rev-vdW-DF2 run on additional H atom adsorbed on the Si-terminated (112) surface of tetragonal MoSi2 carrying 4.8 preadsorbed H per nm², supercell area of 1.65 nm² finished: shortest H–Mo bond length between adsorbate and surface = 1.76 angstrom, shortest H–Si bond length between adsorbate and surface = 1.87 angstrom
TASK run on missing nitrogen atom with 2 added fluorine atoms near the GaN(1-100)/SiO2 interface, distance from interface 1 into the GaN: 0.5 Å (remark: one site in one model; a metastable level in HSE06; the same calculation in HSE06 missed its lab check) finished: thermodynamic charge transition level ε(+1/0) referenced to the GaN valence band maximum = 3.04 eV
r2SCAN run on SiC (F-43m), substitutional P on the C site at a perfect screw dislocation, Burgers vector 1/2⟨110⟩, line along ⟨110⟩, core structure: glide set, reconstructed with a double period, one defect per 12.3 Å of line finished: d_min(P–X) in bulk, X = any neighboring atom, charge state +1 = 2.15 angstrom, Löwdin charge of P in the bulk, charge state +1 = -0.09 e
RPBE run on a single Ru adatom at a B step (with a triangular microfacet) of Ag(111) (remark: the same calculation in r2SCAN+rVV10 missed its lab check on barriers; the adatom is metastable, as it's lower once it enters or rearranges the surface) finished: migration barrier on the upper terrace, by hopping = 0.019 eV, diffusion barrier for hopping along the lower step edge = 0.399 eV, downhill hopping barrier across the step, from the upper edge = 0.575 eV, E_ES (hopping), descent saddle relative to terrace saddle = 0.494 eV, energy barrier for an adatom at the upper step edge to descend by exchange with a step-edge atom = 0.011 eV, ESB for descent by exchange (descent transition state relative to terrace transition state) = -0.070 eV
PBEsol run on Zr (P6_3/mmc), F interstitial at a prismatic ⟨a⟩ edge dislocation, Burgers vector b = 1/3⟨11-20⟩, dislocation line ∥ [0001], glide plane (1-100), defect spacing along the line 10.2 Å finished: F nearest-neighbour distance in bulk = 2.33 angstrom, net charge on the fluorine atom from Löwdin population analysis, in the bulk = -0.34 e
r2SCAN molecular dynamics run on aminated monoclinic HfO2(001), with 3.8 bridging NH2 and 3.8 bridging OH per nm², then modified (NH2 replaced by Cl: 3.8 per nm²), recoil ejection of HfCl from the surface, E_kick = 14.53 eV away from the surface along its normal, on HfCl as a whole incl. bridging ligands, single run, 5 Hf-O and 1 Cl-Hf anchoring bonds, Hf 2.26 Å below the topmost atom, 1.06 nm² cell, 0 K, fragment tracked as kicked atoms with attached ligands, dissociated ones removed (remark: may be off, as the trajectory didn't conserve energy well) finished: E_kin,n of the outgoing fragment at 14.8 fs = 12.66 eV, E_kin,n of the outgoing fragment at 31.3 fs = 9.54 eV, E_kin,n of the outgoing fragment at 49.3 fs = 6.76 eV, E_kin,n of the outgoing fragment at 71.8 fs = 4.41 eV, E_kin,n of the outgoing fragment at 98.8 fs = 2.94 eV, E_kin,n of the outgoing fragment at 132.25 fs = 2.21 eV
LAK on r2SCAN geometries run on InGaZnO4 in the amorphous state, In atom (bonded to 6 O; 3.98 Å from the defect) at an O vacancy holding one H (charge -1; as H on metal; the missing O was bonded to 1 In, 2 Ga and 1 Zn; nearest metals Zn at 1.9 Å, Ga at 1.9 Å, In at 2.5 Å, Ga at 2.9 Å and Ga at 3.1 Å) (remark: such values missed their lab check, which had only other elements; a learned potential made the glass; it may ionize in a larger cell; metals trap two of the electrons, and in HSE06 such forms are almost never as stable as charge +1; includes a lasting rearrangement of the glass) finished: indium-115 quadrupolar coupling C_Q = 164 MHz
rev-vdW-DF2 run on hydroxylated MgO(111), with 13.1 bridging OH per nm², band of the antisymmetric Hf-N stretch of N bonded to two C and Hf (mixed with the rock of CH3 bonded to N; one mode per cell) at the reacting site after the step O-H* + Hf(NMe2)4 → O-Hf(NMe2)3* + HNMe2, 0.9 nm² cell (remark: not checked against measurements; the product may have lower forms) finished: infrared band strength per cell for out-of-plane polarisation = 0.2 km/mol
BEEF-vdW on rev-vdW-DF2 geometries run on unmodified ZrO2(001) in the monoclinic phase, ordered monolayer of the alcohol C18H38O (R-OH → RO* + H*, R = octadecyl, H* on a surface anion), coverage 3.73 molecules nm⁻², 1 per surface cell (remark: not checked against measurements; the surface may rebuild to a lower form) finished: ΔE_rxn per molecule (vs uncoated surface + gas, negative if favourable) = -2.49 eV
PBE0-D3(BJ) on a saddle from the learned potential OrbMol-v2 run on formation of Sb(N(CH3)2)2(SiH3) and SiH3N(CH3)2 from Sb(N(CH3)2)3 and Si2H6 in the gas phase (remark: not checked against measurements; DFT didn't confirm this saddle) finished: E_el(TS) − ΣE_el(isolated reactants) for the singlet path = 91.4 kJ mol⁻¹
CCSD(T)//ωB97X-D3(BJ) run on gas-phase dissociative ionization e⁻ + Htriaz → CH3CHNNNHCH(CH3)2⁺ + CH3 + 2 e⁻, parent molecule: 1,3-diisopropyltriazene finished: 0 K thermochemical limit for the reaction = 9.21 eV
HSE06 run on corundum (Al2O3), Ta interstitial (Ta_i), charge -1, spin 1, about C1 symmetry, nucleus: Al with 3 O at 1.78 to 1.90 Å, 2.61 Å from the atom with the most spin (remark: this charge is never the stable one; the ground state is unsure; the isotropic part lacks core polarization) finished: ²⁷Al Fermi contact coupling A_iso = 45.8 MHz, b(²⁷Al) = (A_∥ − A_iso)/2 = 6.48 MHz
ωB97M-V/SMD//B3LYP-D4 run on solution-phase (water) cleavage of Ge-H in cluster GeH2(SiH3)-H representing SiGe, by HF accompanied by H3O⁺, microsolvated by 3 additional H2O, c(preassociated etchant) = 1 mol/L, direct path without an adduct (remark: this method missed its lab check; ωB97M-V's barriers for Ge and SiGe are far above those from measured etch rates) finished: ΔG‡ at 25 °C (maximum rise in G from the reactants or any prior minimum) = 135.1 kJ mol⁻¹, log10(k_Eyring/s⁻¹) per bond at 25 °C with 1 mol/L pre-associated etchant = -10.9
r2SCAN molecular dynamics run on α-quartz SiO2(0001) with 9.7 geminal silanols per nm², after adding 5.6 HF per nm², one impact of a neutral 50 eV Ar atom, incident along the normal, aimed at a point 0.1 Å from the highest Si atom, on a line that passes 0.63 Å from O 3.1 Å above the top and 0.63 Å from H 2.6 Å above the top, slab at 0 K, depths below the host's highest atom, negative above it (remark: the total energy wasn't well conserved; one trajectory, not a mean) finished: increase in potential energy at t = 25.7 fs = 9.85 eV, increase in potential energy at t = 33.1 fs = 13.92 eV, increase in potential energy at t = 48.7 fs = 16.58 eV, increase in potential energy at t = 99 fs = 24.26 eV, increase in potential energy at t = 202.9 fs = 18.96 eV, increase in potential energy at t = 243.6 fs = 16.82 eV
RPBE on rescaled r2SCAN geometries run on an extra N atom in amorphous W2C, in one cell, at the most stable site, with nearby atoms W 1.99, W 2.00, W 2.01, W 2.15, W 2.22 Å away, without zero-point energy (remark: not checked against measurements; a most stable site has a host atom moved to another place, and a lower one may have been missed; a learned potential made the glass) finished: absorption energy per atom at the most stable site relative to N2 gas = -0.35 eV
HSE06 run on wurtzite AlN (P63mc), Co on Al's site, charge 0, spin 2, about Cs symmetry, nucleus: Al with 4 N at 1.88 to 1.90 Å, 3.12 Å from the atom with the most spin, mean of 2 alike finished: quadrupole coupling constant C_Q(²⁷Al) = 1.44 MHz, asymmetry parameter of the electric-field-gradient (EFG) tensor = 0.66, atomic spin population (Voronoi partitioning) = 0.008 electrons, s-orbital spin population in the atom's PAW sphere = 0.001 electrons, p-orbital spin population in the atom's PAW sphere = 0.002 electrons, N_d↑ − N_d↓ in the atom's PAW sphere = 0.003 electrons